DFT results

crystal & space group & case & method & lowest zone-center optical phonon frequency (negative if imaginary) [cm-1] \\
\hline
BGaPSb & R3m, No. 160 & - & PBEsol+D3(BJ) & 80.66 \\
naquite (iron monosilicide) & - & - & PET-OMat-S (machine-learned potential) & 207.8 \\
GeLa2O6Pb & I4/m, No. 87 & - & MACE-MPA-0 (machine-learned potential) & -186.7 \\
Al2Co3Cu3 & Fmmm, No. 69 & - & EAM (force field) & 79.74 \\
Cu2Fe2AsSb & P4mm & - & PET-OMat-S (machine-learned potential) & 85.80 \\
CdI2-type hafnium diselenide & - & - & rev-vdW-DF2 & 94.14 \\
N2NbTa & P3m1, No. 156 & - & PET-OMAD-S (machine-learned potential) & 113.1 \\
Mg3CTe & Pm-3m & +1.2% biaxial strain in the (001) plane & DFT-PBEsol & 109.5 \\